| compound | space group | method | density [g/cm3] | formation energy with respect to competing phases [meV atom⁻¹] | energy of cohesion [eV/atom] |
|---|---|---|---|---|---|
| RhSeCl | P63mc | r2SCAN+rVV10 | 5.78 | -52 | 4.04 |
| K2OsCOBr5 | Pnma | r2SCAN+rVV10 | 4.31 | -3 | 3.95 |